First-principles data

DFT (r2SCAN) predicts that a neutral Zn vacancy (site 4 of 8) in Zn2SeTe (P3m1) (48 atoms per supercell) has a mean outward relaxation of the nearest neighbours around the defect of 0.021 Å and a largest displacement magnitude among host-lattice atoms of 0.159 Å. DFT (r2SCAN) predicts that neutral antisite Ta on the Nb sublattice (site 2 of 4) in Nb6TaHf (Amm2) (32 atoms per supercell) has a mean outward relaxation of the nearest neighbours around the defect of 0.012 Å and a largest displacement magnitude among host-lattice atoms of 0.027 Å. r2SCAN+D3(BJ) gives a neutral Br-on-I antisite in PbCdBr2I2 (C2/m) (36-atom cell) a mean outward relaxation of the nearest neighbours around the defect of -0.048 Å and a largest displacement magnitude among host-lattice atoms of 0.143 Å. hybrid DFT (HSE06) predicts that a neutral N vacancy (next to 2 Al, 1 Ga and 1 In) in Al2Ga3InN6 (P31m) (36 atoms per supercell) has a mean outward relaxation of the nearest neighbours around the defect of -0.036 Å and a largest displacement magnitude among host-lattice atoms of 0.154 Å. DFT (r2SCAN) predicts that a neutral Al vacancy (site 3 of 4) in Al2GaAs2Sb (P1) (48 atoms per supercell) has a mean outward relaxation of the nearest neighbours around the defect of -0.208 Å and a largest displacement magnitude among host-lattice atoms of 0.468 Å. DFT (r2SCAN) gives a neutral Y vacancy in Ru2YGeP (I4mm) (25 atoms per supercell) a mean outward relaxation of the nearest neighbours around the defect of 0.004 Å and a largest displacement magnitude among host-lattice atoms of 0.046 Å. HSE06+D3 predicts that a neutral Te vacancy (site 2 of 5) in Sb4SeTe5 (Cm) (30 atoms per supercell) has a mean outward relaxation of the nearest neighbours around the defect of -0.033 Å and a largest displacement magnitude among host-lattice atoms of 0.389 Å. DFT (r2SCAN) gives a neutral Mo vacancy in MoCoGe4 (Pmc21) (24-atom cell) a mean outward relaxation of the nearest neighbours around the defect of -0.098 Å and a largest displacement magnitude among host-lattice atoms of 0.536 Å. DFT (r2SCAN) gives a neutral Pd vacancy (site 2 of 5) in RhPd12Ag3 (P4/mmm) (32-atom cell) a mean outward relaxation of the nearest neighbours around the defect of -0.020 Å and a largest displacement magnitude among host-lattice atoms of 0.031 Å. r2SCAN+rVV10 predicts that a neutral Te vacancy (next to 2 Mo and 1 W) in Mo3WS4Te4 (Pmm2) (24 atoms per supercell) has a mean outward relaxation of the nearest neighbours around the defect of -0.075 Å and a largest displacement magnitude among host-lattice atoms of 0.088 Å. DFT (r2SCAN) gives a neutral Ru vacancy (next to 9 Al, 1 Ni and 4 Ru) in Ru2NiAgAl6 (Amm2) (30-atom cell) a mean outward relaxation of the nearest neighbours around the defect of -0.043 Å and a largest displacement magnitude among host-lattice atoms of 0.223 Å. DFT (r2SCAN) predicts that a neutral Al vacancy (site 1 of 6) in PtNi2Cu3Al6 (P4mm) (48-atom cell) has a mean outward relaxation of the nearest neighbours around the defect of -0.064 Å and a largest displacement magnitude among host-lattice atoms of 0.220 Å. DFT (r2SCAN) predicts that a neutral Bi vacancy in Bi2YbO4I (P4/mmm) (32 atoms per supercell) has a mean outward relaxation of the nearest neighbours around the defect of 0.315 Å and a largest displacement magnitude among host-lattice atoms of 0.321 Å. DFT (r2SCAN) gives a neutral P vacancy in Al2GaInP4 (I-42m) (40 atoms per supercell) a mean outward relaxation of the nearest neighbours around the defect of -0.157 Å and a largest displacement magnitude among host-lattice atoms of 0.784 Å. DFT (r2SCAN) predicts that a neutral Na vacancy in Na2CsAs (Pmmn) (32 atoms per supercell) has a mean outward relaxation of the nearest neighbours around the defect of -0.209 Å and a largest displacement magnitude among host-lattice atoms of 0.753 Å. DFT (r2SCAN) gives a neutral Pd-on-Ge antisite in PdGeTe (P213) (24-atom cell) a mean outward relaxation of the nearest neighbours around the defect of 0.012 Å and a largest displacement magnitude among host-lattice atoms of 0.326 Å. DFT (r2SCAN) predicts that a neutral Ir-on-Cu antisite in Ti2MnIr2CuGa2 (P-4m2) (32-atom cell) has a mean outward relaxation of the nearest neighbours around the defect of 0.020 Å and a largest displacement magnitude among host-lattice atoms of 0.033 Å. DFT (r2SCAN) gives a neutral Ge-on-C antisite (site 2 of 4) in SiGe3C4 (Cm) (32-atom cell) a mean outward relaxation of the nearest neighbours around the defect of 0.212 Å and a largest displacement magnitude among host-lattice atoms of 0.296 Å. DFT (r2SCAN) gives a neutral Hg vacancy in mercury pyroantimonate pyrochlore (44 atoms per supercell) a mean outward relaxation of the nearest neighbours around the defect of 0.383 Å and a largest displacement magnitude among host-lattice atoms of 0.385 Å. DFT (r2SCAN) predicts that a neutral Mg vacancy in Mg4BaGe3 (P4/mmm) (32 atoms per supercell) has a mean outward relaxation of the nearest neighbours around the defect of 0.044 Å and a largest displacement magnitude among host-lattice atoms of 0.217 Å. DFT (r2SCAN) gives a neutral Te vacancy in Sc2SbTe (R3m) (28 atoms per supercell) a mean outward relaxation of the nearest neighbours around the defect of 0.100 Å and a largest displacement magnitude among host-lattice atoms of 0.309 Å. DFT (r2SCAN) predicts that a neutral In vacancy (site 3 of 3) in In7AlP8 (Fmm2) (32-atom cell) has a mean outward relaxation of the nearest neighbours around the defect of -0.217 Å and a largest displacement magnitude among host-lattice atoms of 0.247 Å. DFT (r2SCAN) predicts that a neutral Pt vacancy in Pt2RhY (P4/mmm) (32 atoms per supercell) has a mean outward relaxation of the nearest neighbours around the defect of -0.028 Å and a largest displacement magnitude among host-lattice atoms of 0.114 Å. DFT (r2SCAN) predicts that a neutral Pt vacancy (next to 8 Pt and 4 Rh) in RhPt6Au (P4/mmm) (32-atom cell) has a mean outward relaxation of the nearest neighbours around the defect of -0.078 Å and a largest displacement magnitude among host-lattice atoms of 0.095 Å.